formula & space group & case & functional & remark & surface energy γ [J m-2] \\
\hline
intermetallic MgLa$_{2}$Y (1 1 0) & P4mm, #99 & 10.4 Å thick film & hybrid DFT (HSE06) & doubtful: it includes the strain energy of another functional's geometry & 0.79 \\
IrNiSi (iridium nickel silicide) & F-43m, #216 & (1 1 0) facet, 15.4 Å thick film & hybrid DFT (HSE06) & doubtful: it includes the strain energy of another functional's geometry & 2.21 \\
intermetallic TaMo (1 1 0) & I4/mmm, #139 & 4.8 Å thick film & DFT (PBEsol) & - & 3.39 \\
intermetallic Hf$_{5}$Zn (1 1 0) & P4/mmm, #123 & 4.4 Å thick film & DFT (LDA) & doubtful: it includes the strain energy of another functional's geometry & 1.97 \\
Cu$_{2}$HfS$_{2}$Se (1 0 0) & C2/m, #12 & 9.2 Å thick film & hybrid DFT (HSE06) & - & 0.24 \\
BaCeN$_{2}$ (barium cerium nitride) & P6$_{3}$/mmc, #194 & (11-20) facet, 5.5 Å thick film & DFT (r2SCAN) & - & 0.94 \\
intermetallic MgScZnIn (1 1 0) & F-43m, #216 & 16.8 Å thick film & r2SCAN+SOC & doubtful: it includes the strain energy of another functional's geometry & 0.92 \\
In$_{2}$GaP$_{2}$Sb (0 1 0) & Cm, #8 & 6.3 Å thick film & SevenNet-l3i5 (machine-learned potential) & - & 0.48 \\
IrRh2NiAl4 & R-3m & (10-10) surface, 3.6 Å film & r2SCAN+rVV10 & doubtful: it includes the strain energy of another functional's geometry & 2.52 \\
MgCd$_{2}$ZnS$_{4}$ (magnesium cadmium zinc sulfide) & R3m, #160 & (11-20) facet, 10.0 Å thick film & SevenNet-l3i5+D3(BJ) (machine-learned potential) & - & 0.61 \\
CoGe & Pnma & (001) surface, 9.1 Å film & DFT (LDA) & doubtful: it includes the strain energy of another functional's geometry & 2.17 \\
Zr2PtGa2 & P4/mbm & (100) surface, 6.5 Å film & HISS & doubtful: it includes the strain energy of another functional's geometry & 2.22 \\
NaLiZnTe$_{2}$ (sodium lithium zinc telluride) & P3m1, #156 & (11-20) facet, 11.0 Å thick film & r2SCAN+SOC & doubtful: it includes the strain energy of another functional's geometry & 0.29 \\
intermetallic RhIn$_{2}$ (1 1 0) & Fm-3m, #225 & 11.1 Å thick film & mBEEF & doubtful: it includes the strain energy of another functional's geometry & 0.94 \\
Sr$_{5}$AgO$_{6}$ (strontium silver oxide) & C2/m, #12 & (0 1 0) facet, 10.5 Å thick film & MACE-MPA-0 (machine-learned potential) & - & 1.13 \\
LaPd$_{2}$GaGe (lanthanum palladium gallium germanide) & P4/nmm, #129 & (1 0 0) facet, 8.6 Å thick film & rev-vdW-DF2 & doubtful: it includes the strain energy of another functional's geometry & 1.30 \\
InAlTe$_{3}$ (indium aluminum telluride) & Cc, #9 & (0 1 0) facet, 12.9 Å thick film & PBEsol+D3(BJ) & doubtful: it includes the strain energy of another functional's geometry & 0.58 \\
ordered Mg$_{0.5}$Cd$_{0.5}$Se (11-20) & R-3m, #166 & 3.9 Å thick film & DFT (LDA) & doubtful: it includes the strain energy of another functional's geometry & 0.55 \\
intermetallic Y$_{4}$CoAg (1 1 0) & C2/c, #15 & 13.5 Å thick film & DFT (PBEsol) & - & 0.92 \\
intermetallic CrRu$_{3}$ (0 0 1) & Pmmn, #59 & 13.8 Å thick film & optB88-vdW & doubtful: it includes the strain energy of another functional's geometry & 2.81 \\
intermetallic TiRh$_{8}$ (1 1 0) & I4/mmm, #139 & 17.1 Å thick film & r2SCAN+SOC & doubtful: it includes the strain energy of another functional's geometry & 2.41 \\
intermetallic MgZr$_{3}$Co$_{2}$ (1 0 1) & P4/mmm, #123 & 8.8 Å thick film & PET-OMat-S (machine-learned potential) & - & 1.42 \\
intermetallic Ti$_{5}$Rh$_{4}$Pd (1 0 1) & P4/mmm, #123 & 11.5 Å thick film & SOGGA & doubtful: it includes the strain energy of another functional's geometry & 2.48 \\
intermetallic Ta$_{3}$Mo (0 0 1) & Imma, #74 & 9.2 Å thick film & EAM (force field) & - & 2.05 \\